m-HfO2(-111) surface with mixed hydroxylation, 2.3 bridging and 2.3 terminal OH per nm², reaction O-H* + RuCp2 → O-Ru(C5H5)* + CpH (first ligand exchange), periodic surface cell, 1.31 nm² by r2SCAN+rVV10 (remark: this method missed its lab check on barriers; the reference surface relaxed to a lower form) -> activation barrier (from the adsorbed state) 1.91 eV, transition-state energy (relative to the separated reactants) 1.11 eV, reverse barrier (from the adsorbed products) 0.56 eV, overall barrier (largest rise from any state to a later one, desorption included) 2.96 eV
bcc Mo(110)/Mo(110) interface with 12.5 × 10¹⁴ S atoms/cm² between the two sides, stacking from bottom to top, close-packed rows parallel by RPBE (remark: the same calculation in r2SCAN missed its lab check; an idealized interface; a small or negative work is unsure) -> work of separation (at the weakest cut) 0.11 J/m²